First-principles data

Task: estimate the r²SCAN+D3(BJ) result for Na₂AsPS₄ (P1) (remark: doubtful: it includes the strain energy of another functional's geometry).
Answer: NaAsS₂–NaPS₂ mixing energy (Cc endmembers as reference) -0.767 meV/atom